First-principles data

PBEsol run on C4Nb2TaW (No. 160), (11-20) surface, 4.7 Å thick film finished: surface energy = 3.3 J/m²
r²SCAN+SOC run on CuMoTi6 (No. 139), neutral Cu vacancy defect, 32-atom supercell finished: density of states within about 0.4 eV of the Fermi level = 1.222 states/eV per atom
EAM (force field) run on Au3Pt (No. 187) finished: volume = 18 Å³ per atom
EAM (force field) run on W6Co3NiAl6 (P-6) finished: highest zone-centre vibration of the computed cell = 296.7 cm⁻¹, energy of mixing from W3Co2Al3 and W3Ni2Al3 in the P-62m structure = 0.054 meV/atom
PBEsol run on NiRu (No. 156), (11-20) surface, 5.2 Å thick film finished: computed band gap = 0.0 eV
HSE06 run on BaNOY (No. 29), (100) surface, 10.7 Å thick film finished: computed band gap = 1.9 eV
RPA@r²SCAN run on Al2MnRe3 (No. 38) finished: formation energy = -0.2 eV per atom
r²SCAN+SOC run on C5Y4 (No. 55), La substituting for Y (5-fold site), 1 of 16 replaced (remark: doubtful: the cells may differ in a second way, such as a distortion that only some of them made, so their differences needn't come from the stated change) finished: density of states within about 0.4 eV of the Fermi level = 0.316 states/eV per atom
MEAM (force field) run on Fe7Pt6 (No. 166) finished: bulk modulus = 226 GPa
HSE06 run on BeCdSSe (No. 156), (11-20) surface, 5.7 Å thick film finished: computed smallest direct gap = 3.122 eV
BEEF-vdW run on Pt5Al (C2/m) finished: density of states within about 0.2 eV of the Fermi level = 0.817 states/eV per atom
PBEsol run on Ag6InSn (No. 187) finished: density of states within about 0.4 eV of the Fermi level = 0.284 states/eV per atom
MACE-MPA-0 (machine-learned potential) run on AlBiNi2Ti2 (No. 122), (110) surface, 4.1 Å thick film finished: surface energy = 1.2 J/m²
r2SCAN run on chalcopyrite CuGaSe2 (I-42d), B substituting for Cu, 1 in 8 finished: lattice constant a = 5.642 Å, lattice constant c = 10.93 Å, mean distance from the doped site to its 4 nearest neighbours = 2.103 Å, change in volume per atom = -0.479 %
rMS-RPBEl run on Nb4Ru (No. 12) (remark: doubtful: it includes the strain energy of another functional's geometry) finished: formation energy = -0.1 eV per atom
PBEsol run on AlAs2Ti6 (No. 157), neutral Al antisite on the As site, 27-atom supercell finished: density of states within about 0.4 eV of the Fermi level = 0.764 states/eV per atom
r²SCAN50 run on strontium peroxide (No. 63), In substituting for Sr, 1 of 12 replaced finished: computed widest gap near the Fermi level = 4.401 eV, computed gap between filled and empty levels = 4.401 eV, net spin moment of the cell = 1 μB, largest spin moment on one atom = 0.528 μB
PBEsol run on GaNb2Zn3 (No. 166), Zr substituting for Nb, 1 of 8 replaced finished: substitution energy = -0.4 eV
r²SCAN+D3(BJ) run on S4SbV (No. 12), nanosheet, 2L finished: net magnetic moment = 0.3 μB per atom
HISS+SOC run on CuSe3TlZr (No. 63), (110) surface, 11.0 Å thick film (remark: doubtful: it includes the strain energy of another functional's geometry) finished: surface energy = 0.4 J/m²
r2SCAN run on MnRh2S4 (No. 141), Pd substituting for Rh, 1 of 8 replaced finished: substitution energy = 1.2 eV
r2SCAN run on Ag2AlCu2 (No. 156), neutral Ag vacancy defect (next to 6 Ag and 6 Cu), 40-atom cell, chemical potentials of the pure elements finished: formation energy = 1.0 eV
PBEsol run on CrPd12Sn3 (No. 123), neutral Sn vacancy defect (site 2 of 2), 32-atom cell, chemical potentials of the pure elements finished: formation energy = 3.6 eV
r²SCAN+rVV10 run on CoPd3Si4 (No. 6), Al substituting for Co, 1 of 4 replaced finished: density of states within about 0.4 eV of the Fermi level = 0.280 states/eV per atom
r2SCAN run on MnNbRuTi (No. 99), (110) surface, 15.0 Å thick film finished: mean distance to the nearest neighbour = 2.563 Å, distance between the film's outermost nuclei = 13.09 Å, shortest distance between two atoms = 2.388 Å
r2SCAN run on Ag5In (No. 155), Ga substituting for In, 1 of 4 replaced finished: lattice constant a = 5.049 Å, lattice constant c = 14.44 Å, mean distance from the doped site to its 12 nearest neighbours = 2.890 Å, change in volume per atom = -1.297 %
HSE06 run on Cd3SSeTe (No. 6), neutral Se antisite on the S site (site 1 of 2), 24-atom supercell finished: mean outward shift of the defect site's first shell of neighbours = 0.078 Å, largest shift of a host atom = 0.101 Å
PET-OMAD-S (machine-learned potential) run on Hf2Ta2C3 (C2/m) finished: shear modulus (Hill average) = 153.7 GPa, Young's modulus (Hill average) = 374.3 GPa, Poisson's ratio (Hill average) = 0.218, longitudinal speed of sound in a polycrystal = 5.575 km/s, transverse speed of sound in a polycrystal = 3.349 km/s, elastic Debye temperature = 468.2 K
HSE06 run on Au3Ni (No. 123), (110) surface, 10.2 Å thick film finished: computed band gap = 0.0 eV
rSCAN run on Ca2Ga3Ir4Zn (No. 115) finished: density of states within about 0.4 eV of the Fermi level = 0.358 states/eV per atom
LDA run on AlF6NaTl2 (No. 225), (110) surface, 5.9 Å thick film finished: electron affinity = 3.1 eV
r2SCAN run on BiSb3Se6 (No. 11), (100) surface, 11.4 Å thick film finished: computed band gap = 0.8 eV